Q: What does HSE06 hybrid DFT give for interstitial Cl near the interface of HfO2/SiO2 on Si(001) (model 2) (1.7 Å into the amorphous SiO2 from interface 4, the lower (001) face of Si against SiO2, bonded to 1 Si at charge +1, bonded to 1 Hf + 1 Si at charge -1) (remark: one site in one model; shallow levels aren't counted; its rebonding leaves an atom further out short of a bond; its depth differs with its charge)?
A: The stable charge state at the Si VBM is 1 e and the stable charge q with the Fermi energy at the bottom of the Si conduction band is -1 e.

Q: What does TASK give for S-for-Si substitution near the Si4O5N2/Si(001) interface (2.9 Å on the silicon side of interface no. 1) (remark: one site in one model; shallow levels aren't counted)?
A: The stable charge state at the Si VBM is 1 e and the stable charge q with the Fermi energy at the bottom of the Si conduction band is 0.00 e.